r2SCAN gives a neutral P vacancy (site 1 of 6) in Ga3Al5P6As2 (Pm) (32-atom cell) a cell spin magnetic moment of 0.996 Bohr magnetons and a maximum spin magnetic moment on a single atom of 0.115 Bohr magnetons.

r2SCAN gives a Ta atom occupying a vanadium lattice site in V₂CaO₅ (Pmmn, #59) (1-in-8 replacement) (remark: doubtful: the moment doesn't fit the electron count, so bands are partly filled on this k-mesh) a cell spin magnetic moment of 1.113 Bohr magnetons and a maximum spin magnetic moment on a single atom of 1.000 Bohr magnetons.

r2SCAN gives a Cr atom occupying a Ru lattice site in RuLaSbO₆ (P312, #149) (1-in-6 replacement) a cell spin magnetic moment of 14 Bohr magnetons and a maximum spin magnetic moment on a single atom of 2.570 Bohr magnetons.

PBEsol predicts that In substituting for Cd in CsKCd2Sb2 (P-3m1) (1 in 8) (remark: doubtful: the moment doesn't fit the electron count, so bands are partly filled on this k-mesh) has a cell spin magnetic moment of 0.556 Bohr magnetons and a maximum spin magnetic moment on a single atom of 0.095 Bohr magnetons.

rMS-RPBEl gives a neutral Mn antisite on the Al site in WMnAl₂O₈ (Cmmm, #65) (48-atom host supercell) a cell spin magnetic moment of 16 Bohr magnetons and a maximum spin magnetic moment on a single atom of 3.392 Bohr magnetons.

r2SCAN+rVV10 predicts that Mn substituting for Sc (site 2 of 3) in Sc3InN4 (Pmmn) (1 in 12) has a cell spin magnetic moment of 4 Bohr magnetons and a maximum spin magnetic moment on a single atom of 3.627 Bohr magnetons.

HSE06 gives an Ir atom occupying a Fe lattice site in Fe₂RuSr₃O₉ (P3̄m1, #164) (1-in-6 replacement) a cell spin magnetic moment of 34 Bohr magnetons and a maximum spin magnetic moment on a single atom of 4.035 Bohr magnetons.

optB86b-vdW gives a Br atom occupying a S lattice site (next to 1 Mg and 3 Y) in CrY₃Mg₂S₈ (R3̄m, #166) (1-in-16 replacement) a cell spin magnetic moment of 7 Bohr magnetons and a maximum spin magnetic moment on a single atom of 3.330 Bohr magnetons.

r2SCAN predicts that a Mn atom occupying a Cr lattice site in MoVCrO₇ (P1̄, #2) (1-in-4 replacement) has a cell spin magnetic moment of 13 Bohr magnetons and a maximum spin magnetic moment on a single atom of 3.364 Bohr magnetons.

optPBE-vdW gives a Ga atom occupying a vanadium lattice site in kagome-staircase nickel orthovanadate (1-in-4 replacement) a cell spin magnetic moment of 9.999 Bohr magnetons and a maximum spin magnetic moment on a single atom of 1.470 Bohr magnetons.

AM05 gives a neutral V-on-La antisite in La2ZnVO6 (R-3) (30-atom cell) a cell spin magnetic moment of 5 Bohr magnetons and a maximum spin magnetic moment on a single atom of 1.934 Bohr magnetons.

mTASK gives a Br atom occupying an O lattice site (next to 1 Fe) in FeNaK₂O₃ (Cmme, #67) (1-in-12 replacement) a cell spin magnetic moment of 1 Bohr magnetons and a maximum spin magnetic moment on a single atom of 4.046 Bohr magnetons.

r2SCAN+rVV10 gives a Sb atom occupying a Se lattice site (5-fold site) in Fe₂KRbSe₄ (C2, #5) (1-in-16 replacement) a cell spin magnetic moment of 1 Bohr magnetons and a maximum spin magnetic moment on a single atom of 3.400 Bohr magnetons.

LDA gives a neutral interstitial O atom in ZrAgCsF₆ (P312, #149) (27-atom host supercell) a cell spin magnetic moment of 2 Bohr magnetons and a maximum spin magnetic moment on a single atom of 0.618 Bohr magnetons.

rVV10 gives a Cr atom occupying an In lattice site (site 1 of 2) in epsilon-indium monoselenide (x_Cr = 25%) (remark: doubtful: the moment doesn't fit the electron count, so bands are partly filled on this k-mesh) a cell spin magnetic moment of 3.172 Bohr magnetons and a maximum spin magnetic moment on a single atom of 3.055 Bohr magnetons.

PBEsol+SOC predicts that a neutral Sr vacancy in Rb2SrCaAs2 (P-4m2) (24-atom cell) has a cell spin magnetic moment of 1.953 Bohr magnetons, a maximum spin magnetic moment on a single atom of 0.163 Bohr magnetons and a max. abs. orbital moment on a single atom of 0.014 Bohr magnetons.